DFT results

Compound, Case, Functional, Remark, Result
"silanol-terminated SiO2 (α-cristobalite, (101) face) with 4.9 single ≡Si–OH sites per nm²", "N atom (in C2H6NSi; bonded to 2 C and Si; accepting an H bond from O) of the adsorbed product of the step O-SiH(NMe2)2* → O-SiH(NMeCH2)* + HNMe2 (earlier: SiH(NMe2)3 binds at O-H and loses NMe2 as HNMe2), coverage 0.61 × 10¹⁴ cm⁻²", r²SCAN+rVV10, the product may have lower forms, shortest N–C bond 1.46 Å; longest N-C bond distance 1.53 Å; bonded N–Si distance 1.72 Å; H···A distance as acceptor A in O–H···A 1.57 Å; z − z(top heavy atom of the adsorbate-free surface) 1.4 Å
"hydroxylated monoclinic ZrO2(-111), with 4.5 bridging OH per nm²", "N atom (in C9H17N2Zr; bonded to 2 C and Zr, and to Zr of the surface; one of 2 alike) of the adsorbed product of the step O-H* + ZrCp(NMe2)3 → O-Zr(C5H5)(NMe2)2* + HNMe2, coverage 0.75 per nm²", r²SCAN+rVV10, the product may have lower forms, shortest N–C bond 1.46 Å; longest N-C bond distance 1.47 Å; bonded N–Zr distance 2.24 Å; N–Zr(surf) bond length 2.43 Å; z − z(top heavy atom of the adsorbate-free surface) 1.0 Å